{"formula": "Na3Ca2OsO6", "sg": "C2/m", "xc": "DFT-HSE06", "theoretical minimum vertical gap between the valence and conduction bands [eV]": 3.00}
{"formula": "LiCdCoF6", "sg": "C2/c", "xc": "DFT-HSE06", "theoretical minimum vertical gap between the valence and conduction bands [eV]": 3.94}
{"formula": "CsRbMnF6", "sg": "F-43m", "xc": "DFT-HSE06", "theoretical minimum vertical gap between the valence and conduction bands [eV]": 5.74}
{"formula": "FeRh2Se4", "sg": "Cm", "xc": "DFT-HSE06", "theoretical minimum vertical gap between the valence and conduction bands [eV]": 0.48}